Formula  Space group  Theory  Mean electron mass [electron masses]
SrCa2Se3  P-3m1  r2SCAN meta-GGA  0.40
Al5P4As  R3m  TASK  0.32
calcium beryllium silicide (CaBeSi)  F-43m  r2SCAN meta-GGA  0.39
KRbMgZn2Se4  Cm  r²SCAN+D4  0.23